DFT results

Compound  Symmetry  Theory  Remark  ΔE relative to Cm [meV atom⁻¹]
zinc-blende silicon carbide  -  GGA-PBEsol  doubtful: it includes the strain energy of another functional's geometry  -577.6
zinc-blende Si0.5Ge0.5  -  GGA-PBE  doubtful: it includes the strain energy of another functional's geometry  -7.72
MgZnO2  P3m1  r²SCAN  doubtful: it includes the strain energy of another functional's geometry  -0.70